Simulation summary

Mn3Co [P4/mmm]; LDA (VWN) (remark: doubtful); net spin moment 1.43 μB/atom
AlV3O6 [R3], +2.4% uniaxial strain along [0001]; GGA-PBE; net spin moment 0.60 μB/atom
KFe2As2 [I4/mmm, #139], uniaxial strain ε = +0.5% along [100]; GGA-PBEsol; net spin moment 0.28 μB/atom
Dy2IrNi [Fm-3m]; GGA-PBE; net spin moment 2.42 μB/atom
HfZrTi2Se8 [Pmm2, #25]; GGA-PBEsol; net spin moment 0.08 μB/atom
stranskiite (CuZn2As2O8); HSE; net spin moment 0.08 μB/atom
L12 MnPt3; vdW-DF-cx; net spin moment 1.05 μB/atom [measured: saturation moment per atom = 1.03 μB (Cu3Au type, 77 K)]
La2NiSiO6 [P4/mmm, #123]; GGA-PBEsol (remark: not the ground state); net spin moment 0.05 μB/atom